DFT results

Within PBEsol, Nb₁₀Ga₇ (P-31m) is found to have a volume of 16.5 Å^3/atom.

Within PBEsol, Mn₄NiAl₅ (P4/mmm) (-2% biaxial strain in the (100) plane) is found to have a volume of 12.2 Å^3/atom.

Ru₉Al (P-6m2) (-1% biaxial strain in the (11-20) plane) was studied in PBEsol, where its volume equals 13.2 Å^3/atom.

Mo₃Rh (Pm-3n) was studied in r2SCAN, where its volume equals 15.3 Å^3/atom.